Simulation summary

According to DFT-PBEsol, tetragonal AuPtSr4 in P4/mmm, tetragonal has a lowest optical phonon frequency at Γ (imaginary shown as negative) of 40.46 1/cm, a 300 K lattice-scattering resistivity in the basal plane of 34.01 μΩ·cm, a phonon-limited resistivity along the c axis at room temperature of 32.16 μΩ·cm, a λe-ph of 0.363 and an electronic MFP λe (T = 300 K) of 8.606 nm.